First-principles data

tetragonal yttrium tin carbide Y$_7$Sn$_3$C$_2$ (I4/mmm, No. 139) was studied in DFT-r2SCAN, where its avg. Bader vol. (Y) equals 17.1 Å3, its avg. Bader vol. (Sn) equals 47.4 Å3 and its avg. Bader vol. (C) equals 18.8 Å3.